hybrid DFT (HSE06) run on MoV5 (P-3m1, #164), +2.4% (0001) biaxial strain (remark: doubtful) finished: elastic strain energy = 12.72 meV/atom
PET-OMAD-S+D3(BJ) (machine-learned potential) run on SrSb2SnO6 (R3, #146), uniaxial [0001] strain of +1.5% (remark: doubtful: it relaxed to a cell whose proportions differ from the given one's by over 8%) finished: elastic strain energy = 0.521 meV/atom, tension-positive uniaxial stress = 0.768 GPa
mBEEF run on barium nickelate (P6_3mc, #186), [11-20] axis strained by +3%, remaining dimensions unchanged finished: elastic strain energy = 5.048 meV/atom, tension-positive uniaxial stress = 4.114 GPa
DFT (r2SCAN) run on ScK3Cl6 (R-3, #148), uniaxial [0001] strain of +0.8% finished: elastic strain energy = 0.106 meV/atom, tension-positive uniaxial stress = 0.140 GPa
PET-MAD-S 1.6 (machine-learned potential) run on cubic perovskite KTO, biaxially strained by +1.5% in the (110) plane, cell otherwise fixed finished: elastic strain energy = 7.549 meV/atom, mean in-plane stress (negative in compression) = 6.179 GPa
HISS run on ScBaSiF (P4/nmm, #129), +1.5% (100) biaxial strain finished: elastic strain energy = 3.195 meV/atom, mean in-plane stress (negative in compression) = 1.330 GPa
r2SCAN+SOC run on Zn4SSe3 (P3m1), -1.5% biaxial strain in the (0001) plane finished: elastic strain energy = 4.411 meV/atom, mean in-plane stress (negative in compression) = -2.189 GPa
DFT (r2SCAN) run on Hg4SiGe3Te4 (P3m1, #156), -1.5% (0001) biaxial strain (remark: doubtful) finished: elastic strain energy = 1.509 meV/atom
PET-OMAD-S (machine-learned potential) run on Mo2LaSi2C (P4/mmm, #123), [110] axis strained by +2.4%, remaining dimensions unchanged finished: elastic strain energy = 7.513 meV/atom, tension-positive uniaxial stress = 6.241 GPa
PET-OMAD-S+D3(BJ) (machine-learned potential) run on gallium(III) nitride, +4.5% shear deformation between [11-20] and [1-100] finished: elastic strain energy = 7.163 meV/atom, tangential stress = 4.544 GPa
PET-MAD-S 1.6 (machine-learned potential) run on Ag2SrBaP2 (P-3m1, #164), -2.4% (0001) biaxial strain finished: elastic strain energy = 12.74 meV/atom, mean in-plane stress (negative in compression) = -3.523 GPa
TM run on ZnBe3S2Se2 (R3m, #160), -3% (0001) biaxial strain finished: elastic strain energy = 17.89 meV/atom, mean in-plane stress (negative in compression) = -6.006 GPa
PET-OMat-S (machine-learned potential) run on SnCoMnTi (F-43m, #216), +3% (001) biaxial strain finished: elastic strain energy = 22.59 meV/atom, mean in-plane stress (negative in compression) = 8.144 GPa
PET-OMat-S (machine-learned potential) run on GaIn2NSb2 (P3m1, #156), biaxially strained by +3% in the (11-20) plane, cell otherwise fixed finished: elastic strain energy = 14.78 meV/atom, mean in-plane stress (negative in compression) = 2.691 GPa
r2SCAN+D3(BJ) run on Ga2In2Se3Te (Cm, #8), +2% (100) biaxial strain finished: elastic strain energy = 6.555 meV/atom, mean in-plane stress (negative in compression) = 1.776 GPa
PET-MAD-S 1.6 (machine-learned potential) run on FrNa2AsS4 (I-42m), +0.75% biaxial strain in the (100) plane finished: elastic strain energy = 0.325 meV/atom, mean in-plane stress (negative in compression) = 0.227 GPa